Task: estimate the r²SCAN result for FrK<sub>2</sub>YbP<sub>2</sub>O<sub>8</sub> in #164.
Answer: electron density-of-states effective mass 8.8 mₑ, effective density of states at the conduction band edge at 300 K 6.5e+20 cm⁻³, energy distance to the next-lowest conduction band with the same spin orientation 4.59 eV, energy separation to the opposite-spin conduction band minimum 4.59 eV, valence-band hole effective mass 11 mₑ and hole DOS effective mass 11 mₑ